DFT results

Calculations on the gas-phase ligand exchange Zn(CH3)2 + Si2H6 → ZnH(CH3) + CH3SiH2SiH3 with transition-state theory with Eckart tunneling on CCSD(T)//ωB97X-D3(BJ) (remark: not checked against measurements; its basis overbinds saddles with such heavy atoms, so the barrier is probably too low) yield a log₁₀ of the rate coefficient in cm³ molecule⁻¹ s⁻¹ at 100 °C in the high-pressure limit of -33.6, a log₁₀ of the rate coefficient in cm³ molecule⁻¹ s⁻¹ at 200 °C in the high-pressure limit of -29.4, a log₁₀ of the rate coefficient in cm³ molecule⁻¹ s⁻¹ at 300 °C in the high-pressure limit of -26.7 and a log₁₀ of the rate coefficient in cm³ molecule⁻¹ s⁻¹ at 400 °C in the high-pressure limit of -24.8.
Calculations on the gas-phase ligand exchange Rh(C2H4)2Cp + Al(CH3)3 → Rh(C2H4)2(CH3) + Al(CH3)2Cp with transition-state theory with Eckart tunneling on PBE0-D3(BJ)//ωB97X-D3(BJ) (remark: not checked against measurements) yield a log₁₀ of the rate coefficient in cm³ molecule⁻¹ s⁻¹ at 100 °C in the high-pressure limit of -27.9, a log₁₀ of the rate coefficient in cm³ molecule⁻¹ s⁻¹ at 200 °C in the high-pressure limit of -25.5, a log₁₀ of the rate coefficient in cm³ molecule⁻¹ s⁻¹ at 300 °C in the high-pressure limit of -23.8 and a log₁₀ of the rate coefficient in cm³ molecule⁻¹ s⁻¹ at 400 °C in the high-pressure limit of -22.7.
With transition-state theory with Eckart tunneling on ωB97M-V//ωB97X-D3(BJ), we obtain for the vapor-phase conversion of MoO<sub>2</sub>I<sub>2</sub> and Al(CH<sub>3</sub>)<sub>3</sub> into MoO<sub>2</sub>(CH<sub>3</sub>)I and Al(CH<sub>3</sub>)<sub>2</sub>I by exchange of ligands (remark: not checked against measurements; overstated, as the saddle lies below the reactants) a log₁₀ of the rate coefficient in cm³ molecule⁻¹ s⁻¹ at 100 °C in the high-pressure limit of -11.9, a log₁₀ of the rate coefficient in cm³ molecule⁻¹ s⁻¹ at 200 °C in the high-pressure limit of -12.7, a log₁₀ of the rate coefficient in cm³ molecule⁻¹ s⁻¹ at 300 °C in the high-pressure limit of -13.1 and a log₁₀ of the rate coefficient in cm³ molecule⁻¹ s⁻¹ at 400 °C in the high-pressure limit of -13.4.
With transition-state theory with Eckart tunneling on r²SCAN-D4//ωB97X-D3(BJ), we obtain for the gas-phase ligand exchange Ru(EtCp)(dmpd) + AlH3 → RuH(EtCp) + AlH2(dmpd) (dmpd: 2,4-dimethylpentadienyl) (remark: not checked against measurements; in ωB97M-V at 300 °C it's limited by the products' separation, so only an upper bound; one step's saddle wasn't found in DFT) a log₁₀ of the rate coefficient in cm³ molecule⁻¹ s⁻¹ at 100 °C in the high-pressure limit of -37.5, a log₁₀ of the rate coefficient in cm³ molecule⁻¹ s⁻¹ at 200 °C in the high-pressure limit of -30.8, a log₁₀ of the rate coefficient in cm³ molecule⁻¹ s⁻¹ at 300 °C in the high-pressure limit of -26.4 and a log₁₀ of the rate coefficient in cm³ molecule⁻¹ s⁻¹ at 400 °C in the high-pressure limit of -23.3.
With transition-state theory with Eckart tunneling on PW6B95-D3(BJ)//ωB97X-D3(BJ), we obtain for the gas-phase ligand exchange TiCl4 + Al(C2H5)3 → Ti(C2H5)Cl3 + Al(C2H5)2Cl (remark: not checked against measurements; overstated, as the saddle lies below the reactants) a log₁₀ of the rate coefficient in cm³ molecule⁻¹ s⁻¹ at 100 °C in the high-pressure limit of -12.3, a log₁₀ of the rate coefficient in cm³ molecule⁻¹ s⁻¹ at 200 °C in the high-pressure limit of -13.0, a log₁₀ of the rate coefficient in cm³ molecule⁻¹ s⁻¹ at 300 °C in the high-pressure limit of -13.4 and a log₁₀ of the rate coefficient in cm³ molecule⁻¹ s⁻¹ at 400 °C in the high-pressure limit of -13.6.
With transition-state theory with Eckart tunneling on PBE0-D3(BJ)//ωB97X-D3(BJ), we obtain for the gas-phase reaction Al(CH3CH(CH3)O)(CH3)2 + Si(OCH3)(OSiH3)3 → Al(CH3CH(CH3)O)(CH3O)(CH3) + Si(CH3)(OSiH3)3 (second reactant: a molecular model of a methoxy group; surface modeled: silica) (remark: not checked against measurements) a log₁₀ of the rate coefficient in cm³ molecule⁻¹ s⁻¹ at 100 °C in the high-pressure limit of -22.0, a log₁₀ of the rate coefficient in cm³ molecule⁻¹ s⁻¹ at 200 °C in the high-pressure limit of -21.4, a log₁₀ of the rate coefficient in cm³ molecule⁻¹ s⁻¹ at 300 °C in the high-pressure limit of -20.9 and a log₁₀ of the rate coefficient in cm³ molecule⁻¹ s⁻¹ at 400 °C in the high-pressure limit of -20.5.
Calculations on the homogeneous gas-phase addition reaction Rh(acac)(1,5-COD) + SiH<sub>2</sub>Cl<sub>2</sub> → RhH(SiHCl<sub>2</sub>)(acac)(1,5-COD) (acac: acetylacetonate, cod: 1,5-cyclooctadiene) with transition-state theory with Eckart tunneling on r²SCAN-D4//ωB97X-D3(BJ) (remark: the same calculation in ωB97M-V missed its lab check on rates; may be far slower at low pressure) yield a log₁₀ of the rate coefficient in cm³ molecule⁻¹ s⁻¹ at 100 °C in the high-pressure limit of -16.4, a log₁₀ of the rate coefficient in cm³ molecule⁻¹ s⁻¹ at 200 °C in the high-pressure limit of -16.3, a log₁₀ of the rate coefficient in cm³ molecule⁻¹ s⁻¹ at 300 °C in the high-pressure limit of -16.2 and a log₁₀ of the rate coefficient in cm³ molecule⁻¹ s⁻¹ at 400 °C in the high-pressure limit of -16.2.
With transition-state theory with Eckart tunneling on ωB97M-V//ωB97X-D3(BJ), we obtain for the vapor-phase conversion of SnCl<sub>4</sub> and SiH<sub>2</sub>Cl<sub>2</sub> into SnHCl<sub>3</sub> and SiHCl<sub>3</sub> by exchange of ligands (remark: not checked against measurements) a log₁₀ of the rate coefficient in cm³ molecule⁻¹ s⁻¹ at 100 °C in the high-pressure limit of -33.6, a log₁₀ of the rate coefficient in cm³ molecule⁻¹ s⁻¹ at 200 °C in the high-pressure limit of -29.7, a log₁₀ of the rate coefficient in cm³ molecule⁻¹ s⁻¹ at 300 °C in the high-pressure limit of -27.1 and a log₁₀ of the rate coefficient in cm³ molecule⁻¹ s⁻¹ at 400 °C in the high-pressure limit of -25.3.
Calculations on the addition reaction MoOF<sub>4</sub> + CH<sub>3</sub>OH → Mo(CH<sub>3</sub>O)(OH)F<sub>4</sub> in the gas phase with transition-state theory with Eckart tunneling on ωB97M-V//ωB97X-D3(BJ) (ωB97X-V for some structures) (remark: not checked against measurements; may be far slower at low pressure) yield a log₁₀ of the rate coefficient in cm³ molecule⁻¹ s⁻¹ at 100 °C in the high-pressure limit of -26.1, a log₁₀ of the rate coefficient in cm³ molecule⁻¹ s⁻¹ at 200 °C in the high-pressure limit of -23.7, a log₁₀ of the rate coefficient in cm³ molecule⁻¹ s⁻¹ at 300 °C in the high-pressure limit of -22.1 and a log₁₀ of the rate coefficient in cm³ molecule⁻¹ s⁻¹ at 400 °C in the high-pressure limit of -20.9.
Calculations on the gas-phase ligand exchange Cu(dmap)2 + AlH3 → CuH(dmap) + AlH2(dmap) (dmap: 1-dimethylamino-2-propoxide) with transition-state theory with Eckart tunneling on ωB97M-V//ωB97X-D3(BJ) (remark: not checked against measurements; in ωB97M-V at 300 °C it's limited by collisions, so only an upper bound; overstated, as the saddle lies below the reactants; the pair may be trapped as a complex) yield a log₁₀ of the rate coefficient in cm³ molecule⁻¹ s⁻¹ at 100 °C in the high-pressure limit of -9.4, a log₁₀ of the rate coefficient in cm³ molecule⁻¹ s⁻¹ at 200 °C in the high-pressure limit of -9.3, a log₁₀ of the rate coefficient in cm³ molecule⁻¹ s⁻¹ at 300 °C in the high-pressure limit of -9.3 and a log₁₀ of the rate coefficient in cm³ molecule⁻¹ s⁻¹ at 400 °C in the high-pressure limit of -9.2.
Calculations on the formation of MoO<sub>2</sub>Br and HBr from MoO<sub>2</sub>Br<sub>2</sub> and a free H atom via gas-phase abstraction with transition-state theory with Eckart tunneling on ωB97M-V//ωB97X-D3(BJ) (remark: not checked against measurements; a far lower saddle may exist; another path may be far faster) yield a log₁₀ of the rate coefficient in cm³ molecule⁻¹ s⁻¹ at 100 °C in the high-pressure limit of -15.3, a log₁₀ of the rate coefficient in cm³ molecule⁻¹ s⁻¹ at 200 °C in the high-pressure limit of -14.3, a log₁₀ of the rate coefficient in cm³ molecule⁻¹ s⁻¹ at 300 °C in the high-pressure limit of -13.6 and a log₁₀ of the rate coefficient in cm³ molecule⁻¹ s⁻¹ at 400 °C in the high-pressure limit of -13.2.
Calculations on the gas-phase silylation TaCl5 + SiH4 → Ta(SiH3)Cl4 + HCl with transition-state theory with Eckart tunneling on PBE0-D3(BJ)//ωB97X-D3(BJ) (remark: not checked against measurements) yield a log₁₀ of the rate coefficient in cm³ molecule⁻¹ s⁻¹ at 100 °C in the high-pressure limit of -30.8, a log₁₀ of the rate coefficient in cm³ molecule⁻¹ s⁻¹ at 200 °C in the high-pressure limit of -26.9, a log₁₀ of the rate coefficient in cm³ molecule⁻¹ s⁻¹ at 300 °C in the high-pressure limit of -24.3 and a log₁₀ of the rate coefficient in cm³ molecule⁻¹ s⁻¹ at 400 °C in the high-pressure limit of -22.4.
Calculations on the gas-phase abstraction Cu(iPr-amd) + CH3 → Cu(CH3CH(CH2)NC(CH3)NCH(CH3)CH3) + CH4 (iPr-amd: N,N'-diisopropylacetamidinate) with transition-state theory with Eckart tunneling on r²SCAN-D4//ωB97X-D3(BJ) (remark: not checked against measurements; the pair may be trapped as a complex) yield a log₁₀ of the rate coefficient in cm³ molecule⁻¹ s⁻¹ at 100 °C in the high-pressure limit of -12.9, a log₁₀ of the rate coefficient in cm³ molecule⁻¹ s⁻¹ at 200 °C in the high-pressure limit of -13.1, a log₁₀ of the rate coefficient in cm³ molecule⁻¹ s⁻¹ at 300 °C in the high-pressure limit of -13.2 and a log₁₀ of the rate coefficient in cm³ molecule⁻¹ s⁻¹ at 400 °C in the high-pressure limit of -13.2.
Calculations on the silylation channel of the gas-phase InCl<sub>3</sub> + SiHCl<sub>3</sub> reaction leading to In(SiCl<sub>3</sub>)Cl<sub>2</sub> + HCl with transition-state theory with Eckart tunneling on r²SCAN-D4//ωB97X-D3(BJ) (remark: not checked against measurements) yield a log₁₀ of the rate coefficient in cm³ molecule⁻¹ s⁻¹ at 100 °C in the high-pressure limit of -31.8, a log₁₀ of the rate coefficient in cm³ molecule⁻¹ s⁻¹ at 200 °C in the high-pressure limit of -28.2, a log₁₀ of the rate coefficient in cm³ molecule⁻¹ s⁻¹ at 300 °C in the high-pressure limit of -25.8 and a log₁₀ of the rate coefficient in cm³ molecule⁻¹ s⁻¹ at 400 °C in the high-pressure limit of -24.1.
With transition-state theory with Eckart tunneling on ωB97M-V//ωB97X-D3(BJ), we obtain for the gas-phase reaction Si(OCH3)3(CH2CH2CH3) + cyclo[CH2SiH2CH2SiH2] → Si(OCH3)2(CH2CH2CH3)(CH2SiH2CH2SiH2OCH3) (second reactant: a molecular model of a carbosilane ring of two Si; surface modeled: a low-k organosilicate) (remark: not checked against measurements) a log₁₀ of the rate coefficient in cm³ molecule⁻¹ s⁻¹ at 100 °C in the high-pressure limit of -37.8, a log₁₀ of the rate coefficient in cm³ molecule⁻¹ s⁻¹ at 200 °C in the high-pressure limit of -33.4, a log₁₀ of the rate coefficient in cm³ molecule⁻¹ s⁻¹ at 300 °C in the high-pressure limit of -30.4 and a log₁₀ of the rate coefficient in cm³ molecule⁻¹ s⁻¹ at 400 °C in the high-pressure limit of -28.3.
Calculations on the gas-phase protolysis SiH3N(CH3)2 + CH3OH → SiH3OCH3 + HN(CH3)2 with transition-state theory with Eckart tunneling on CCSD(T)//ωB97X-D3(BJ) (remark: the same calculation in ωB97M-V missed its lab check on rates) yield a log₁₀ of the rate coefficient in cm³ molecule⁻¹ s⁻¹ at 100 °C in the high-pressure limit of -22.6, a log₁₀ of the rate coefficient in cm³ molecule⁻¹ s⁻¹ at 200 °C in the high-pressure limit of -21.0, a log₁₀ of the rate coefficient in cm³ molecule⁻¹ s⁻¹ at 300 °C in the high-pressure limit of -19.9 and a log₁₀ of the rate coefficient in cm³ molecule⁻¹ s⁻¹ at 400 °C in the high-pressure limit of -19.1.
Calculations on the gas-phase reaction NH3 + Si(CH3)(OSiH3)3 → CH4 + Si(NH2)(OSiH3)3 (second reactant: a molecular model of a methyl; surface modeled: a low-k organosilicate) with transition-state theory with Eckart tunneling on CCSD(T)//ωB97X-D3(BJ) (remark: not checked against measurements) yield a log₁₀ of the rate coefficient in cm³ molecule⁻¹ s⁻¹ at 100 °C in the high-pressure limit of -43.3, a log₁₀ of the rate coefficient in cm³ molecule⁻¹ s⁻¹ at 200 °C in the high-pressure limit of -37.0, a log₁₀ of the rate coefficient in cm³ molecule⁻¹ s⁻¹ at 300 °C in the high-pressure limit of -32.9 and a log₁₀ of the rate coefficient in cm³ molecule⁻¹ s⁻¹ at 400 °C in the high-pressure limit of -29.9.
Calculations on the gas-phase abstraction Ni(EtCp)2 + H → Ni(cyclo[C(CHCH3)CHCHCHCH])(EtCp) + H2 with transition-state theory with Eckart tunneling on PW6B95-D3(BJ)//ωB97X-D3(BJ) (remark: not checked against measurements) yield a log₁₀ of the rate coefficient in cm³ molecule⁻¹ s⁻¹ at 100 °C in the high-pressure limit of -19.3, a log₁₀ of the rate coefficient in cm³ molecule⁻¹ s⁻¹ at 200 °C in the high-pressure limit of -17.7, a log₁₀ of the rate coefficient in cm³ molecule⁻¹ s⁻¹ at 300 °C in the high-pressure limit of -16.6 and a log₁₀ of the rate coefficient in cm³ molecule⁻¹ s⁻¹ at 400 °C in the high-pressure limit of -15.8.
Calculations on the vapor-phase conversion of MoO<sub>2</sub>I<sub>2</sub> and SiH<sub>2</sub>Cl<sub>2</sub> into MoH(O)<sub>2</sub>I and SiHCl<sub>2</sub>I by exchange of ligands with transition-state theory with Eckart tunneling on ωB97M-V//ωB97X-D3(BJ) (remark: not checked against measurements) yield a log₁₀ of the rate coefficient in cm³ molecule⁻¹ s⁻¹ at 100 °C in the high-pressure limit of -30.6, a log₁₀ of the rate coefficient in cm³ molecule⁻¹ s⁻¹ at 200 °C in the high-pressure limit of -27.4, a log₁₀ of the rate coefficient in cm³ molecule⁻¹ s⁻¹ at 300 °C in the high-pressure limit of -25.3 and a log₁₀ of the rate coefficient in cm³ molecule⁻¹ s⁻¹ at 400 °C in the high-pressure limit of -23.8.
Calculations on oxygen atom transfer between RhCl(PF3) and N2O to give RhOCl(PF3) and N2 in the gas phase with transition-state theory with Eckart tunneling on r²SCAN-D4//ωB97X-D3(BJ) (remark: the same calculation in ωB97M-V missed its lab check on rates) yield a log₁₀ of the rate coefficient in cm³ molecule⁻¹ s⁻¹ at 100 °C in the high-pressure limit of -18.4, a log₁₀ of the rate coefficient in cm³ molecule⁻¹ s⁻¹ at 200 °C in the high-pressure limit of -17.3, a log₁₀ of the rate coefficient in cm³ molecule⁻¹ s⁻¹ at 300 °C in the high-pressure limit of -16.6 and a log₁₀ of the rate coefficient in cm³ molecule⁻¹ s⁻¹ at 400 °C in the high-pressure limit of -16.1.
With transition-state theory with Eckart tunneling on PBE0-D3(BJ)//ωB97X-D3(BJ), we obtain for the protolytic elimination of H<sub>2</sub> from GeH<sub>4</sub> + HCl to form GeH<sub>3</sub>Cl in the gas phase (remark: the same calculation in ωB97M-V missed its lab check on rates) a log₁₀ of the rate coefficient in cm³ molecule⁻¹ s⁻¹ at 100 °C in the high-pressure limit of -33.4, a log₁₀ of the rate coefficient in cm³ molecule⁻¹ s⁻¹ at 200 °C in the high-pressure limit of -28.8, a log₁₀ of the rate coefficient in cm³ molecule⁻¹ s⁻¹ at 300 °C in the high-pressure limit of -25.8 and a log₁₀ of the rate coefficient in cm³ molecule⁻¹ s⁻¹ at 400 °C in the high-pressure limit of -23.6.
With transition-state theory with Eckart tunneling on r²SCAN-D4//ωB97X-D3(BJ), we obtain for the gas-phase reaction MoH2Cp2 + SiCl(OSiH3)3 → MoH2CpCl + Si(OSiH3)3(cyclo[CHCHCHCHCH]) (second reactant: a molecular model of a chloride; surface modeled: silica) (remark: not checked against measurements) a log₁₀ of the rate coefficient in cm³ molecule⁻¹ s⁻¹ at 100 °C in the high-pressure limit of -43.7, a log₁₀ of the rate coefficient in cm³ molecule⁻¹ s⁻¹ at 200 °C in the high-pressure limit of -38.3, a log₁₀ of the rate coefficient in cm³ molecule⁻¹ s⁻¹ at 300 °C in the high-pressure limit of -34.6 and a log₁₀ of the rate coefficient in cm³ molecule⁻¹ s⁻¹ at 400 °C in the high-pressure limit of -32.0.
Calculations on the gas-phase abstraction reaction of PtCl2(CO)2 with SiH3 to give PtCl(CO)2 and SiH3Cl with transition-state theory with Eckart tunneling on ωB97M-V//ωB97X-D3(BJ) (remark: not checked against measurements; in ωB97M-V at 300 °C it's limited by collisions, so only an upper bound; overstated, as the saddle lies below the reactants; strong spin-orbit coupling is left out) yield a log₁₀ of the rate coefficient in cm³ molecule⁻¹ s⁻¹ at 100 °C in the high-pressure limit of -9.4, a log₁₀ of the rate coefficient in cm³ molecule⁻¹ s⁻¹ at 200 °C in the high-pressure limit of -9.3, a log₁₀ of the rate coefficient in cm³ molecule⁻¹ s⁻¹ at 300 °C in the high-pressure limit of -9.3 and a log₁₀ of the rate coefficient in cm³ molecule⁻¹ s⁻¹ at 400 °C in the high-pressure limit of -9.4.
Calculations on the gas-phase reaction HfCpCl3 + Si(OH)(NH2)3 → Hf(OSi(NH2)3)CpCl2 + HCl (second reactant: a molecular model of a silanol on nitride; surface modeled: silicon nitride) with transition-state theory with Eckart tunneling on r²SCAN-D4//ωB97X-D3(BJ) (remark: not checked against measurements; another of the model's groups binds in the highest saddle, which may lie too low; overstated, as the saddle lies below the reactants) yield a log₁₀ of the rate coefficient in cm³ molecule⁻¹ s⁻¹ at 100 °C in the high-pressure limit of -13.5, a log₁₀ of the rate coefficient in cm³ molecule⁻¹ s⁻¹ at 200 °C in the high-pressure limit of -14.4, a log₁₀ of the rate coefficient in cm³ molecule⁻¹ s⁻¹ at 300 °C in the high-pressure limit of -15.0 and a log₁₀ of the rate coefficient in cm³ molecule⁻¹ s⁻¹ at 400 °C in the high-pressure limit of -15.4.
Calculations on the silylation channel of the gas-phase SnCl<sub>4</sub> + SiH<sub>2</sub>Cl<sub>2</sub> reaction leading to Sn(SiHCl<sub>2</sub>)Cl<sub>3</sub> + HCl with transition-state theory with Eckart tunneling on PW6B95-D3(BJ)//ωB97X-D3(BJ) (remark: not checked against measurements) yield a log₁₀ of the rate coefficient in cm³ molecule⁻¹ s⁻¹ at 100 °C in the high-pressure limit of -41.9, a log₁₀ of the rate coefficient in cm³ molecule⁻¹ s⁻¹ at 200 °C in the high-pressure limit of -36.1, a log₁₀ of the rate coefficient in cm³ molecule⁻¹ s⁻¹ at 300 °C in the high-pressure limit of -32.2 and a log₁₀ of the rate coefficient in cm³ molecule⁻¹ s⁻¹ at 400 °C in the high-pressure limit of -29.5.
Calculations on the gas-phase reaction MoOCl4 + SiF(OH)(OSiH3)2 → MoO(OSiF(OSiH3)2)Cl3 + HCl (second reactant: a molecular model of a silanol beside a fluoride; surface modeled: silica) with transition-state theory with Eckart tunneling on PW6B95-D3(BJ)//ωB97X-D3(BJ) (remark: not checked against measurements) yield a log₁₀ of the rate coefficient in cm³ molecule⁻¹ s⁻¹ at 100 °C in the high-pressure limit of -18.2, a log₁₀ of the rate coefficient in cm³ molecule⁻¹ s⁻¹ at 200 °C in the high-pressure limit of -17.9, a log₁₀ of the rate coefficient in cm³ molecule⁻¹ s⁻¹ at 300 °C in the high-pressure limit of -17.7 and a log₁₀ of the rate coefficient in cm³ molecule⁻¹ s⁻¹ at 400 °C in the high-pressure limit of -17.5.
Calculations on the gas-phase reaction CH3CH2OH + SiF(OSiH3)3 → HF + Si(OSiH3)3(OCH2CH3) (second reactant: a molecular model of a fluoride; surface modeled: silica) with transition-state theory with Eckart tunneling on r²SCAN-D4//ωB97X-D3(BJ) (remark: not checked against measurements) yield a log₁₀ of the rate coefficient in cm³ molecule⁻¹ s⁻¹ at 100 °C in the high-pressure limit of -26.7, a log₁₀ of the rate coefficient in cm³ molecule⁻¹ s⁻¹ at 200 °C in the high-pressure limit of -24.4, a log₁₀ of the rate coefficient in cm³ molecule⁻¹ s⁻¹ at 300 °C in the high-pressure limit of -23.0 and a log₁₀ of the rate coefficient in cm³ molecule⁻¹ s⁻¹ at 400 °C in the high-pressure limit of -21.9.
With transition-state theory with Eckart tunneling on r²SCAN-D4//ωB97X-D3(BJ), we obtain for the vapor-phase conversion of MoO<sub>2</sub>Cl<sub>2</sub> and Al(CH<sub>3</sub>)<sub>3</sub> into MoO<sub>2</sub>(CH<sub>3</sub>)Cl and Al(CH<sub>3</sub>)<sub>2</sub>Cl by exchange of ligands (remark: not checked against measurements; overstated, as the saddle lies below the reactants) a log₁₀ of the rate coefficient in cm³ molecule⁻¹ s⁻¹ at 100 °C in the high-pressure limit of -9.8, a log₁₀ of the rate coefficient in cm³ molecule⁻¹ s⁻¹ at 200 °C in the high-pressure limit of -10.8, a log₁₀ of the rate coefficient in cm³ molecule⁻¹ s⁻¹ at 300 °C in the high-pressure limit of -11.5 and a log₁₀ of the rate coefficient in cm³ molecule⁻¹ s⁻¹ at 400 °C in the high-pressure limit of -11.9.
Calculations on the gas-phase abstraction pathway from Ni(dmap)2 + H to Ni(CH<sub>3</sub>N(CH<sub>2</sub>)CH<sub>2</sub>CH(CH<sub>3</sub>)O)(dmap) + H<sub>2</sub> (dmap: 1-dimethylamino-2-propoxide) with transition-state theory with Eckart tunneling on PBE0-D3(BJ)//ωB97X-D3(BJ) (remark: not checked against measurements; spin-contaminated) yield a log₁₀ of the rate coefficient in cm³ molecule⁻¹ s⁻¹ at 100 °C in the high-pressure limit of -12.8, a log₁₀ of the rate coefficient in cm³ molecule⁻¹ s⁻¹ at 200 °C in the high-pressure limit of -12.3, a log₁₀ of the rate coefficient in cm³ molecule⁻¹ s⁻¹ at 300 °C in the high-pressure limit of -12.0 and a log₁₀ of the rate coefficient in cm³ molecule⁻¹ s⁻¹ at 400 °C in the high-pressure limit of -11.7.
Calculations on the gas-phase reaction Si(CH3)2(N(CH3)2)2 + SiH(NH2)3 → SiH(CH3)2(N(CH3)2) + Si(NH2)3(N(CH3)2) (second reactant: a molecular model of a hydride on nitride; surface modeled: silicon nitride) with transition-state theory with Eckart tunneling on ωB97M-V//ωB97X-D3(BJ) (remark: not checked against measurements) yield a log₁₀ of the rate coefficient in cm³ molecule⁻¹ s⁻¹ at 100 °C in the high-pressure limit of -30.1, a log₁₀ of the rate coefficient in cm³ molecule⁻¹ s⁻¹ at 200 °C in the high-pressure limit of -27.4, a log₁₀ of the rate coefficient in cm³ molecule⁻¹ s⁻¹ at 300 °C in the high-pressure limit of -25.5 and a log₁₀ of the rate coefficient in cm³ molecule⁻¹ s⁻¹ at 400 °C in the high-pressure limit of -24.2.
Calculations on the gas-phase protolysis Rh(cod)Cp + HI → Rh(cod)I + CpH (cod: 1,5-cyclooctadiene) with transition-state theory with Eckart tunneling on PBE0-D3(BJ)//ωB97X-D3(BJ) (remark: the same calculation in ωB97M-V missed its lab check on rates) yield a log₁₀ of the rate coefficient in cm³ molecule⁻¹ s⁻¹ at 100 °C in the high-pressure limit of -18.7, a log₁₀ of the rate coefficient in cm³ molecule⁻¹ s⁻¹ at 200 °C in the high-pressure limit of -17.7, a log₁₀ of the rate coefficient in cm³ molecule⁻¹ s⁻¹ at 300 °C in the high-pressure limit of -17.0 and a log₁₀ of the rate coefficient in cm³ molecule⁻¹ s⁻¹ at 400 °C in the high-pressure limit of -16.5.
With transition-state theory with Eckart tunneling on ωB97M-V//ωB97X-D3(BJ), we obtain for the gas-phase ligand exchange MoH2Cp2 + SiH2I2 → MoHCp2I + SiH3I (remark: not checked against measurements; part of the path wasn't followed, so the barrier may be higher) a log₁₀ of the rate coefficient in cm³ molecule⁻¹ s⁻¹ at 100 °C in the high-pressure limit of -28.0, a log₁₀ of the rate coefficient in cm³ molecule⁻¹ s⁻¹ at 200 °C in the high-pressure limit of -25.3, a log₁₀ of the rate coefficient in cm³ molecule⁻¹ s⁻¹ at 300 °C in the high-pressure limit of -23.5 and a log₁₀ of the rate coefficient in cm³ molecule⁻¹ s⁻¹ at 400 °C in the high-pressure limit of -22.2.